Zn2GeSiN4 (P21) / DD-r²SCANH with spin-orbit coupling / calculated electronic band gap 4.74 eV
MnGaAl2 (P42/mnm), (110) slab / r²SCAN / E_surf 1.51 J m-2
BaMg2Se3 (Immm) / r²SCAN+rVV10 / net spin moment 0.00 Bohr magnetons per atom
rock-salt yttrium arsenide, temperature: 300, grain: 20 / Boltzmann equation in r²SCAN (remark: without scattering by electrons; metallic, and in good metals electrons carry most of the heat; the lattice part leaves out scattering by electrons, so may be too high) / average κL at 300 K (BTE, r2SCAN) 38.26 W m⁻¹ K⁻¹ / lattice thermal conductivity along the least conductive direction at 300 K (BTE, r2SCAN) 38.26 W m⁻¹ K⁻¹ / ratio of largest to smallest principal lattice thermal conductivity at 300 K from the phonon Boltzmann equation at the r²SCAN level 1.00 / average lattice thermal conductivity at 300 K for a grain size of 20 nm (r2SCAN) 9.36 W m⁻¹ K⁻¹